5-atom Sb cluster on the bare, p(2×2)-reconstructed Si(100) surface with buckled dimers, most stable structure located, not reacted with the substrate by r²SCAN+rVV10 (remark: this method missed its lab check; the intact adatom is only metastable) -> per-atom dissociation energy of the supported cluster into isolated adatoms 0.42 eV, detachment energy of one atom to an isolated adatom -0.10 eV
a 4-atom Fe cluster on β-Si3N4(10-10) with 4.5 NH2 and 4.5 NH per nm², lowest form found, unreacted with the surface by r²SCAN+rVV10 (remark: this method missed its lab check; may include a change of the surface itself; an atom lies within the surface; rests on an intact structure that is metastable against reacting with the surface) -> per-atom dissociation energy of the supported cluster into isolated adatoms 1.28 eV, detachment energy of one atom to an isolated adatom 2.18 eV
cluster of 2 Pd atoms on the bare GaAs(110) surface, most stable structure located, not reacted with the substrate by r²SCAN+rVV10 (remark: this method missed its lab check; an atom lies within the surface) -> per-atom dissociation energy of the supported cluster into isolated adatoms -0.11 eV, detachment energy of one atom to an isolated adatom -0.22 eV, per-atom atomization energy of the supported cluster, to free atoms and the bare surface 3.82 eV